DFT results

Calculations on AlCpCl2 adsorbed on Al/Ir-terminated IrAl(110) with rev-vdW-DF2 yield a shortest adsorbate-to-substrate Al–Ir bond distance of 2.45 Å, a shortest Al_ads–Al_surf distance of 2.69 Å, a shortest adsorbate-to-substrate C–Ir bond distance of 2.21 Å, a shortest adsorbate-to-substrate C–Al bond distance of 2.33 Å, a shortest adsorbate-to-substrate Cl–Ir bond distance of 2.56 Å and a longest C–C bond in the adsorbed species of 1.53 Å.